{"formula": "Rh thermal ALD process Rh(CH2CHCH2)(CO)2/CH3CH2I/H2 on Rh(111)", "case": "doses: 10 Pa for 2 s then 100 Pa for 10 s then 100 Pa for 10 s, with 5 s purges", "xc": "a mean-field microkinetic model on rev-vdW-DF2 (worse than guessing on published processes)", "remark": "this model missed its lab check; the model has no sink for the precursor's carbon, so any that stays limits growth; the precursor may go on decomposing, so the real window may end far lower; the film may be impure; the window has gaps", "minimum ALD-window substrate temperature (50–400 °C scanned) [°C]": 100}
{"formula": "thermal ALD of Ru on Ru(0001) using Ru(acac)3 and O3", "case": "doses: 10 Pa for 2 s then 100 Pa for 10 s, with 5 s purges, acac: acetylacetonate", "xc": "a mean-field microkinetic model on r²SCAN+rVV10//rev-vdW-DF2 (worse than guessing on published processes)", "remark": "this model missed its lab check; the model has no sink for the precursor's carbon, so any that stays limits growth", "minimum ALD-window substrate temperature (50–400 °C scanned) [°C]": 200}